m-Hf0.5Zr0.5O2 (110) slab in vacuum (P21/c, 8 cation layers), Hf/Zr alternating plane by plane, lateral cell relaxed, areas of the unrelaxed cut, unpassivated / r²SCAN+rVV10 (remark: the same calculation in HSE06 missed its lab check; the k-mesh can miss a band edge) / ionisation energy (from the bulk band edge, mean of both faces) 6.20 eV